Nb_5/graphene, most stable isomer lying flat on the surface / r²SCAN+rVV10 (remark: the program warned about an electronic state) / shortest Nb-Nb distance in the cluster: 2.37 Å / d$_{min}$ to surface C: 2.20 Å / q$_B$(cluster): 2.21 e / Hirshfeld-partitioned net spin moment on the supported cluster: 2.7 Bohr magnetons / binding energy of the cluster to the surface, relative to the free cluster in the same frozen geometry (positive if bound): 4.20 eV